Computed values

formula; space group; case; theory; remark; result
one K atom on free-standing monolayer 1H-WS2 with two neighbouring empty S columns; -; -; r²SCAN+rVV10; this method missed its lab check; "binding energy (at its deepest site, against the free atom, positive if bound) 3.03 eV; energy relative to the free atom (at the transition state for passing through) 2.52 eV; energy relative to bulk K (at its deepest site) -2.11 eV; energy relative to bulk K (at the transition state for passing through) 3.44 eV; energy relative to an adatom on the pristine sheet (at its deepest site) -1.55 eV; energy relative to an adatom on the pristine sheet (at the transition state for passing through) 4.00 eV"
surface reaction CH3C(C)C(CH2)O_ads → CH3C(C)C(CH)O_ads + H_ads on single-crystal Ru(0001); -; -; harmonic transition-state theory on optB88-vdW//rev-vdW-DF2; the same calculation in rev-vdW-DF2 missed its lab check on barriers; "log10 of the forward rate constant in s⁻¹ (200 °C) 5.6; log10 of the forward rate constant in s⁻¹ (300 °C) 6.9; log10 of the forward rate constant in s⁻¹ (400 °C) 7.9; log10 of the backward rate constant in s⁻¹ (300 °C, per site at unit coverages) 6.2"
Si; Fd-3m; Fe on Si's site at the Lomer edge dislocation, Burgers vector 1/2⟨110⟩, line along ⟨110⟩, glide plane (001), core structure: 5/7 ring, one defect per 15.4 Å of line; HSE06 on r²SCAN geometries; "the same calculation in r2SCAN missed its lab check; the crystal between the cell's cores is strongly sheared"; "binding energy to the dislocation (positive if they attract, charge -1) 1.08 eV; binding energy to the dislocation (positive if they attract, charge 0) 1.09 eV"
cobalt silicide (CoSi2); No. 225; free-standing (111) nanofilm (thickness 4.91 nm), 48-atomic-layer slab, Si-terminated on both sides, unrelaxed spacing of 0.77 Å to the subsurface Co layer; PBEsol on rescaled r²SCAN geometries; this method missed its lab check on elements' work functions; work function 5.13 eV
theta-NTa; No. 187; W at the Ta position; PBEsol; not checked against measurements; "relaxation volume -1.6 Å³; slope of the formation energy with tensile biaxial strain in the (001) plane 52 meV/%; slope of the formation energy with tensile strain under uniaxial stress along [100] 18 meV/%"
beta-Si3N4; P63/m; interstitial Pt, charge +1, spin 1/2, about Ci symmetry, nucleus: Si with 4 N at 1.73 to 1.78 Å, 3.45 Å from the atom with the most spin, mean of 4 alike; DD-PBE0 on HSE06 geometries; -; net spin on the atom (in its Voronoi cell) 0.003 electrons
gaseous Rh(O2CH); -; name: (formato)rhodium; binary-encounter-Bethe (BEB) theory on Hartree-Fock orbitals with an ωB97M-V threshold; "not checked against measurements; Hartree-Fock's electronic state may differ from DFT's"; "total electron-impact ionization cross section at 10 eV 0.103 Å²; total electron-impact ionization cross section at 12 eV 0.434 Å²; total electron-impact ionization cross section at 15 eV 1.58 Å²; total electron-impact ionization cross section at 20 eV 3.62 Å²; total electron-impact ionization cross section at 30 eV 6.70 Å²; total electron-impact ionization cross section at 50 eV 9.44 Å²"
the aqueous cleavage of the Si-Si bond of SiH2(OH)-Si(SiH3)(GeH3)2 (a cluster model of SiGe) by water; -; 3 further explicit waters, in pure water, direct path with no adduct; ωB97M-V/C-PCM//B3LYP-D4; this method missed its lab check; "Gibbs energy barrier at 25 °C (largest rise from the reactants or any minimum reached first) 89.1 kJ/mol; log10 of the Eyring rate per bond in s⁻¹ (25 °C, in pure water) -2.8"
In2S3 (monolayer, structure type α-In2Se3); -; -4% in-plane biaxial strain, relaxed starting from a polar phase, metal coordination number 4 in the lower sublayer and 6 in the upper; r²SCAN+rVV10; "not checked against measurements; another form is lower than the polar one"; "valence band maximum relative to the vacuum above (at Γ) -7.126 eV; conduction band minimum relative to the vacuum above (at Γ) -5.519 eV"
the first transition state in the aqueous oxidation of the Si-Si bond of SiH2F-SiH3 (a cluster model of silicon) by peracetic acid; -; "3 further explicit waters, etchant at 1 mol/L, multistep oxidation; at this point: Si-O forms and 2 H transfers"; B3LYP-D4/C-PCM; -; "Si-Si distance (bond to the leaving group) 2.356 Å; magnitude of the imaginary frequency 503 cm-1; Si-O distance (forming bond) 1.954 Å; angle between the forming bond and the bond to the leaving group 90 degrees"
H2O2 adsorbed on Si0.5Ge0.5(100), with OH on each dimer's Si and H on its Ge, on alternate sides of the row; -; coverage 0.82 per nm², intact; HSE06-D3//r²SCAN+rVV10; "not checked against measurements; one random arrangement of the alloy; at best metastable, as a reacted form is lower in r2SCAN+rVV10"; adsorption energy (negative if bound) -0.66 eV
bare Mo(110); -; C atom (bonded to H, 2 C and Mo, and to 2 Mo of the surface) of intact adsorbed Mo(C6H6)2, coverage 0.89 per nm²; RPBE ΔSCF on r²SCAN+rVV10 geometries; "its lab check passed, but had no case like this; partly dissociated, with a bond stretched by over 18%; at best metastable, as a reacted form is lower"; core-level C 1s binding energy (from the Fermi level, calibrated to one measured line) 284.93 eV